Simulation summary

At the DD-PBE0 on HSE06 geometries level, Zn on Mg's site in MgO in Fm-3m (charge +1, spin 1/2, about D2h symmetry, nucleus: Zn with 6 O at 2.02 to 2.13 Å, part of the defect, 2.02 Å from the atom with the most spin) (remark: the sign means little, as η is near 1) shows a quadrupole coupling constant of ⁶⁷Zn of -22.7 MHz. According to r2SCAN+rVV10, wz-GaN:Ca,Si with 8.33% Ca and 8.33% Si as percentages of all cation sites ((0001) film, equibiaxial strain 0%, one SQS realization, cell contents Ga40Ca4Si4N48) has a volume/cation of 23.12 Å3, a c/a of 1.628, an internal parameter u averaged over the cell of 0.3769 and a mean of the two in-plane normal stresses (positive in tension) of 0.0 GPa. At the r2SCAN-D4//rev-vdW-DF2 level, solid Cr(C15H22)(CO)3 (C15H22 has SMILES Cc1ccc2c(c1)C(C)(C)CCCC2C) (molecular solid, SG P212121, 4 f.u./primitive cell) (remark: the same calculation in rev-vdW-DF2 missed its lab check on differences between like compounds) shows a sublimation energy excluding zero-point and thermal contributions of 115.4 kJ mol⁻¹, a molar enthalpy of sublimation at T = 298 K, taken as the electronic sublimation energy minus 2RT of 110.5 kJ mol⁻¹ and a D4 contribution to ΔE_sub (static) of 69.9 kJ mol⁻¹. According to RPBE on r2SCAN+rVV10 geometries, GaS monolayer, free-standing, with one top-side S point vacancy and one Cs atom (remark: not checked against measurements) has a top-to-bottom penetration barrier (Eb) from the as-landed adsorbed state of 5.17 eV and an energy barrier for penetration through the sheet from below, measured from the landing site of 5.19 eV. At the harmonic transition-state theory on optB88-vdW//rev-vdW-DF2 level, Ir(CH2CHCH2)(CO)3* dissociation to Ir(CH2CCH2)(CO)3* + H* on NH/Ir(111) with 5.6 NH species/nm² (lateral cell area: 1.61 nm²) (remark: the same calculation in rev-vdW-DF2 missed its lab check on clean surfaces' barriers; the layer has a lower arrangement that the search missed; the layer rearranges into a higher form than its reference, and a lower one may exist; the search may have missed a lower arrangement of the layer; may be too fast, as any rise to the separated fragments isn't counted) shows a log10 of the reactive sticking probability at 300 °C, assuming no blocking by the layer of 0.0. According to r2SCAN+rVV10 on rescaled rev-vdW-DF2 geometries, Ir substituting for one Ta atom at a depth of 0.8 Å in Si-terminated TaSi2(10-12) (remark: the same calculation in rev-vdW-DF2 missed its lab check on pure metals) has a ΔE_sub (Ir from Ir(s), Ta to Ta(s)) of -0.18 eV and an energy change on moving the impurity to this site from an equivalent site 4.2 Å below the surface of -1.36 eV. At the r2SCAN on HSE06 geometries level, C on O's site next to Si on Al's site in α-Al2O3 in R-3c (charge +1, spin 1, about C1 symmetry, nucleus: O with 4 Al at 1.85 to 2.03 Å, 2.58 Å from the atom with the most spin) (remark: in a test radical the isotropic part was over 25% off the all-electron value) shows an isotropic ¹⁷O hyperfine constant A_iso of -19.5 MHz and a ¹⁷O dipolar hyperfine coupling T (A∥ = a_iso + 2T) of -6.11 MHz. At the rev-vdW-DF2 level, the reaction Ru(PhEt)(chd)* → Ru(PhEt)* + chd* on Ru(10-11) (PhEt: ethylbenzene, chd: 1,3-cyclohexadiene) (remark: this method missed its lab check; an adsorbed state has a lower form, perhaps behind a barrier; only an estimate, as no saddle converged) shows a transition-state energy relative to the adsorbed reactant of 2.54 eV. According to LC-ωPBE-D3(BJ)/SMD//B3LYP-D4, the aqueous oxidation of the Si-Si bond of SiH2(OH)-SiH3 (a cluster model of silicon) by H2O2 with F⁻ (3 further explicit waters, etchant at 1 mol/L, its parts already together, multistep oxidation) (remark: this method missed its lab check; the change with temperature is unreliable) has a log₁₀(k_TST/s⁻¹) per bond (80 °C, [preassociated etchant] = 1 M) of -0.3. At the r2SCAN+rVV10 level, the reaction HCl(g) → Cl(surface) + 1/2 H2(g) on initially adsorbate-free β-Si3N4(0001) surface in a rearranged configuration, carrying adsorbed Cl at 5.3/nm² (A = 1.50 nm² per surface cell) (remark: not checked against measurements; a rebuilt layer, which a real surface needn't reach; its edge-sharing tetrahedra may be unusually reactive) shows an integral reaction energy at this coverage, averaged from zero coverage of -1.47 eV. At the HSE06 on r2SCAN+rVV10 geometries level, layered hexagonal AlN alloyed with Zn and Ti (8.33% and 8.33% of the cation sublattice, respectively), flat layers imposed (in-plane lattice fixed to that of wurtzite (0001) at -3% biaxial strain, one Al40Zn4Ti4N48 special quasirandom structure) (remark: not checked against measurements) shows a relative energy (wurtzite film = 0) of 592.7 meV per formula unit. According to rev-vdW-DF2, Ni_5 on clean rutile TiO2(110) (no chemical reaction with the support) (remark: the same calculation in r2SCAN+rVV10 missed its lab check; the program warned about an electronic state; depends on the slab's thickness) has an E(heaped or upright) − E(flat-lying) of -0.86 eV. According to HSE06 ΔSCF, an Al atom (bonded to 3 O at 1.75 to 1.78 Å and 1 N at 1.84 Å; bonded to the added N; 1.7 Å into the amorphous Al2O3 from the interface) at an O vacancy with 2 N in place of 2 O beside it (charge +2; 0.6 Å into the amorphous Al2O3 from the interface) in a stack of amorphous Al2O3 on amorphous InGaZnO4 (remark: atoms' shifts narrowly missed their lab check; one small model of the interface; includes a wider rearrangement of the stack; an unsure alignment; atoms move off their sites; the frozen core made Al's shifts 12% off in test molecules) has a change in the same atom's Al 2p binding energy on introducing the defect of -0.14 eV. At the hybrid DFT (HSE06) level, a defect pair of boron replacing gallium and lithium replacing gallium (B_{Ga}–Li_{Ga}) in gallium(III) nitride (GaN) (charge -1, spin 1/2, about C1 symmetry, nucleus: Ga with 4 N at 1.92 to 2.02 Å, 2.02 Å from the atom with the most spin) shows a ⁶⁹Ga quadrupole coupling constant of 20.3 MHz, an asymmetry of the EFG tensor of 0.59, a site spin magnetisation (Voronoi-cell integration) of -0.005 electrons, a s contribution to the site's PAW-sphere spin magnetisation of -0.005 electrons, a p contribution to the site's PAW-sphere spin magnetisation of -0.011 electrons and a d-orbital spin population in the atom's PAW sphere of 0.008 electrons. At the DFT (r2SCAN) level, an In atom (neighbours O at 2.07, 2.15, 2.18, 2.19, 2.22 and 2.24 Å; nearest metal Zn at 3.02 Å; 3.31 Å from the defect) at an O vacancy with one H 4.1 Å away (charge 0; as H on metal; the missing O was bonded to 1 In, 1 Ga and 1 Zn; the metals nearest to the vacant site are In at 2.2 Å, Zn at 2.3 Å, In at 2.5 Å, Zn at 2.5 Å and Zn at 3.2 Å) in amorphous phase of InGaZnO4 (3 K/ps quench) (remark: a learned potential made the glass; the structure isn't a minimum in HSE06; it may ionize in a larger cell; this form is never the stable one in HSE06) shows an atomic s spin population ρs in the PAW sphere of 0.005 electrons, a p spin population ρp inside the atom's PAW sphere of 0.002 electrons and a d-projected spin population within the atomic PAW sphere of 0.000 electrons. According to r2SCAN molecular dynamics, the recoil ejection of HfCl from the surface of hydroxylated monoclinic HfO2(001), with 7.6 bridging OH per nm², then modified (OH replaced by Cl: 1.9 per nm²) (kick along the outward normal to the group HfCl as a whole, which has 5 Hf-O bonds to the surface and whose Hf lies 2.25 Å below the highest atom, 1.06 nm² cell at 0 K, one trajectory after a recoil of 20.37 eV) (remark: may be off, as the trajectory didn't conserve energy well) has a potential energy gain after 13.3 fs of 2.01 eV, a potential energy gain after 25.3 fs of 4.14 eV, a potential energy gain after 40.3 fs of 6.46 eV, a potential energy gain after 56.8 fs of 8.29 eV, a potential energy gain after 74.8 fs of 9.49 eV and a potential energy gain after 95.8 fs of 10.35 eV.